crystal & space group & functional & result \\
\hline
F$_{5}$LaSn & C2/c, no. 15 & DFT (r2SCAN) & energy above hull 151 meV/atom; cohesive energy 5.11 eV/atom; density 3.93 g/cm³; formation energy with spin-orbit coupling -3.452 eV/atom \\
Au$_{3}$Ge$_{4}$IrSr$_{2}$ & P$\bar{4}$m2, no. 115 & DFT (r2SCAN) & electrons per atom (filled shells, Ge 4p) 3.1; band centre from the Fermi level (filled shells, Ge 4p) -3.55 eV \\